Simulation summary

The (11-20) surface of Cd2HgS2Se in P3m1 (6.4 Å film) was studied in PET-OMat-S (machine-learned potential), where its specific surface energy equals 0.3 J/m2.
a (0001)-oriented Hf3Sb surface in P6_3/mmc (film thickness 5.2 Å) was studied in DFT (LDA), where its N(E) within ~0.2 eV of E_F equals 1.138 states/eV per atom.
The Pb_Ti defect in TiS in P-6m2 (1 in every 18 substituted) was studied in DFT (PBE), where its substitution energy E_sub equals 5.3 eV.
ordered Ga1.5Al0.5AsBi in Pm was studied in PET-OMat-S (machine-learned potential), where its bulk modulus B equals 46 GPa.
Within LDA+U, FeNiHf2O6 in R3 is found to have a largest single-site spin moment (m_max) of 3.531 Bohr magnetons.
Within DFT (PBEsol), CuS in Cmcm is found to have a N(E) within ~0.4 eV of E_F of 0.296 states/eV per atom.
Within DFT (PBEsol), the Al_Si defect (site 9 of 9) in ordered Sn0.25Si0.75 in P1 (1 in every 18 substituted) is found to have a substitution energy E_sub of 0.4 eV.
a (001)-oriented body-centered cubic Mo surface (film thickness 7.8 Å) was studied in r2SCAN+rVV10, where its E_vac − E_F equals 4.0 eV. In the lab, it shows a work function of 4.4 eV (single crystal, (001) face).
Within PBE+D3(BJ), a nanosheet of NbWTe4 in Cm (2L) is found to have an E_vac − E_F of 4.9 eV.
a (110)-oriented ordered Sn0.5Ge0.5Se surface in Cmc2_1 (film thickness 8.3 Å) was studied in DFT (r2SCAN), where its specific surface energy equals 0.1 J/m2.
Within RPBE+D3, a (11-20)-oriented ordered CuIn0.5Al0.5O2 surface in R-3m (film thickness 7.7 Å) is found to have a CBM depth below vacuum of 3.9 eV.
Within DFT (r2SCAN), TaNb2C3 in R32 is found to have a V/N of 12 Å3/atom.